DFT results

[r2SCAN's harmonic phonons, and in part a learned potential's expansion of a structure that it relaxed and DFT didn't] stannite CdCu2SiTe4 in I-42m, #121: band-gap ZPR with r2SCAN phonons = -30 meV, E_g(300 K) − E_g(static) with r2SCAN phonons = -66 meV, temperature derivative of the energy gap at T ≈ 300 K, with r²SCAN phonons = -0.172 meV/K